Task: estimate the HISS result for hydrogen at an interstitial site in cubic boron arsenide (M_tot = 0 μ_B at q = +1, M_tot = 1 μ_B at q = 0) (remark: this method missed its lab check).
Answer: (0/+1) donor level above the valence band 0.81 eV and (0/+1) donor level below the conduction band 1.34 eV

Task: estimate the HSE06 hybrid DFT result for gallium-site bismuth in zinc-blende gallium arsenide (M_tot = 1 μ_B at q = +1, M_tot = 0 μ_B at q = 0).
Answer: (0/+1) donor level above the valence band 0.77 eV and (0/+1) donor level below the conduction band 0.57 eV

Task: estimate the HISS result for a gallium vacancy defect adjacent to gallium-site zinc in wurtzite gallium nitride [P6_3mc] (M_tot = 1 μ_B at q = +1, M_tot = 0 μ_B at q = 0) (remark: the same atoms are lower as another defect; this method missed its lab check).
Answer: (0/+1) donor level above the valence band 1.56 eV and (0/+1) donor level below the conduction band 2.50 eV

Q: What does DD-r²SCAN give for a nitrogen-on-oxygen antisite adjacent to nitrogen-site carbon in sinoite (disilicon dinitride oxide) (lowest-energy structure taken separately for each charge) (remark: its two charges lie on unlike sites or axes; not checked against measurements)?
A: The (-1/0) acceptor level above the valence band is 2.93 eV, the pressure coefficient of the (0/-1) charge transition level with respect to the valence band edge is 57 meV/GPa and the pressure derivative of the (0/-1) level depth below the conduction-band minimum is 7 meV/GPa.